Calculated properties

With LAK with a full core hole on r2SCAN geometries, we obtain for an O atom (neighbours In at 2.07 Å (which has 5 O), In at 2.11 Å (5 O), In at 2.12 Å (6 O)) in amorphous InGaZnO4 with a low mass density of 5.24 g cm⁻³ (defect-free, quenched sample 1, 1 eV broadening, energy scale calibrated to ZnO's measured peak) (remark: not checked against measurements; a learned potential made the glass) an absolute height of the 1st of 4 peaks in the oxygen K-edge absorption spectrum of 0.89 Mb, an O K-edge XANES peak height (absolute cross section, 2nd of 4 peaks) of 0.65 Mb, an O K-edge XANES peak cross-section (peak 3 of 4) of 0.76 Mb and an O K-edge absorption cross section at the 4th of 4 peaks of 0.47 Mb.